Computed values

strontium palladium zinc arsenide (Sr2Pd3ZnAs4) (P-4m2, #115) was studied in r²SCAN, where its density of states at the Fermi energy equals 0.27 per eV per atom.

PuNi2Si2 (I4/mmm) was studied in r²SCAN, where its density of states at the Fermi energy equals 0.96 per eV per atom.